Simulation summary

When AgBr3 (space group R-3m) is calculated with HSE06, the computed band gap is 1.55 eV.
When TiIr (space group Cmmm) is calculated with GGA-PBEsol, the DOS within ~0.4 eV of E<sub>F</sub> is 0.768 states/eV per atom.
When Sr<sub>2</sub>GeO<sub>4</sub> (space group Ama2) is calculated with r²SCAN, the formation energy is -2.69 eV atom⁻¹.
We ran r²SCAN on zinc-blende CdS (uniaxial [110] strain of +2%) and found that its computed lowest direct band-gap energy E<sub>dir</sub> is 1.468 eV. In the lab, unstrained CdS (zincblende, F-43m) shows a band gap of 2.4 eV (300 K, direct).